* α-cristobalite SiO2(101) surface with 4.9 single silanol groups per nm², gain peak (mostly the O-H stretch of hydrogen-bonded OH bonded to Si; the higher in wavenumber of 2 such) in the infrared difference spectrum (after less before, reacting groups only, field normal to the surface, 20 cm-1 line width) of the step O-H* + Mo(NMe2)4 → O-Mo(NMe2)3* + HNMe2, computational cell 1.6 nm² in area: r²SCAN+rVV10 (remark: not checked against measurements; the product may have lower forms) IR intensity gain per cell, expressed as a single line of equal peak height 13 km/mol
* Ru(0001) covered by a quarter monolayer of hcp-hollow O in a (2×2) structure, gain peak (mostly the umbrella of CH3 bonded to Si) in the infrared difference spectrum (after less before, reacting groups only, field normal to the surface, 20 cm-1 line width) of the step SiMe3(NMe2) → SiMe3* + NMe2*, computational cell 1.0 nm² in area: r²SCAN+rVV10 (remark: not checked against measurements; the product may have lower forms) IR intensity gain per cell, expressed as a single line of equal peak height 4.6 km/mol